DFT results

## MnSb2O4 (P42/mbc), (110) surface
PET-MAD results
non-dissociative H2 adsorption energy for structures optimised and evaluated with a machine-learning interatomic potential: -0.82 eV

## LaNiAsO (P4/nmm), (102) surface
PET-MAD results
non-dissociative H2 adsorption energy for structures optimised and evaluated with a machine-learning interatomic potential: -0.11 eV

## Cr3GaN (P-4m2), (100) surface
PET-MAD results
non-dissociative H2 adsorption energy for structures optimised and evaluated with a machine-learning interatomic potential: -0.61 eV

## Fe3Ir5 (221) surface (Cmmm)
PET-MAD results
non-dissociative H2 adsorption energy for structures optimised and evaluated with a machine-learning interatomic potential: -0.65 eV

## alpha-molybdenum disilicide (110) surface (I4/mmm)
PET-MAD results
non-dissociative H2 adsorption energy for structures optimised and evaluated with a machine-learning interatomic potential: -0.68 eV

## 4Hb-tantalum disulfide (0001) surface (P63/mmc)
PET-MAD results
non-dissociative H2 adsorption energy for structures optimised and evaluated with a machine-learning interatomic potential: -0.10 eV

## LaGaTe2 (011) surface (P21/m)
PET-MAD results
non-dissociative H2 adsorption energy for structures optimised and evaluated with a machine-learning interatomic potential: -0.14 eV

## Lu2Mn12P7 (P-6), (10-10) surface
PET-MAD results
non-dissociative H2 adsorption energy for structures optimised and evaluated with a machine-learning interatomic potential: -1.02 eV

## CrSi2-type tantalum digermanide (11-21) surface
PET-MAD results
non-dissociative H2 adsorption energy for structures optimised and evaluated with a machine-learning interatomic potential: -0.65 eV

## Pd8Ga2Te (20-1) surface (C2/m)
PET-MAD results
non-dissociative H2 adsorption energy for structures optimised and evaluated with a machine-learning interatomic potential: -0.15 eV

## LuFeO3 orthoferrite (121) surface
PET-MAD results
non-dissociative H2 adsorption energy for structures optimised and evaluated with a machine-learning interatomic potential: -0.35 eV

## Rh3Zn2Si (010) surface (Cmmm)
PET-MAD results
non-dissociative H2 adsorption energy for structures optimised and evaluated with a machine-learning interatomic potential: -0.51 eV